- Si in Fd-3m, Zn_i at the 30° Shockley partial, Burgers vector 1/6⟨112⟩, line along ⟨110⟩, glide plane (111), core structure: glide set, with its core atoms paired along the line, one defect per 15.4 Å of line: dielectric-dependent r²SCAN hybrid on r²SCAN geometries (remark: the same calculation in r2SCAN missed its lab check) binding energy to the dislocation (positive = attractive) for a mid-gap Fermi level, charge state 0 at the core and +1 in the bulk 1.29 eV
- GaN in P63mc, Ti on Ga's site at the threading edge (a-type) dislocation, Burgers vector 1/3⟨11-20⟩, line along [0001], glide plane (1-100), core structure: 5/7 ring, one defect per 10.4 Å of line: HSE06 on r²SCAN geometries (remark: the same calculation in r2SCAN missed its lab check in Si; the core shifts or is rebuilt, so it depends on the defects' spacing) defect–dislocation interaction energy, attraction counted as positive, Fermi energy 1.6 eV above the valence band edge 0.27 eV, defect–dislocation interaction energy, attraction counted as positive, Fermi energy 2.8 eV above the valence band edge 1.91 eV
- Mo in Im-3m, substitutional Al on the Mo site at the 1/2⟨111⟩ edge dislocation, 1/2⟨111⟩(110) slip system, dislocation line along ⟨112⟩, one defect every 7.7 Å along the dislocation: DFT-PBEsol (remark: the same calculation in r2SCAN missed its lab check in other metals) defect–dislocation binding energy, positive for attraction 0.45 eV